Calculated properties

Calculations on Hf4Pd (I4/mmm) with DFT-PBEsol yield a modulus of rigidity of 50 GPa and a tensile modulus of 131 GPa.

Calculations on Sr4Y4Mn2Fe3Zr3O24 (P2_1/c) with DFT-r2SCAN (remark: the magnetic order is undecided) yield a net magnetization of 0.00 Bohr magnetons per atom.